DFT results

Formula  Symmetry  System  Method  Remark  Result  experiment
Ag2 Li3 Mg3  Amm2, #38  gold on the magnesium site (site 1 of 2), doped with 16.7% gold  TPSS  -  electronic DOS in a window of about ±0.4 eV centered on the Fermi energy 0.363 states/eV per atom  -
Cu1 O2 Sn1  P4mm, #99  2D slab, number of layers: 4  LDA  doubtful  electronic DOS in a window of about ±0.2 eV centered on the Fermi energy 0.382 states/eV per atom  -
N7 Ti4 Zr3  C2/m, #12  neutral titanium vacancy defect (site 2 of 2), 42-atom cell, μ_i = μ_i(pure element)  PBEsol  -  formation energy 3.36 eV  -
VCoCu  Imm2  (010) surface, 14.0 Å film  PBEsol  -  average nearest-neighbor distance 2.439 Å; slab thickness between the outermost nuclei 12.45 Å; closest atom–atom distance 2.354 Å  -
Al1 La1 Si1  I41md, #109  neutral lanthanum antisite on the aluminum site, 30-atom supercell  r2SCAN  -  computed ε(lowest unoccupied) − ε(highest occupied) 0.000 eV  -
ordered Cd0.5Zn0.5S0.5Se0.5  R3m, #160  -  PET-OMAD-S+D3(BJ) (machine-learned potential)  -  cell volume per atom 22.8 A^3/atom  -
Cl1 V2(001) surface  C222, #21  11.5 Å thick  PBE  -  surface formation energy 3.85 J m⁻²  -
zinc-blende InP(110) surface  -  16.6 Å thick  LDA  -  ionization energy 5.33 eV  ionisation energy = 5.68 eV (single crystal, (110) face, photoelectric threshold)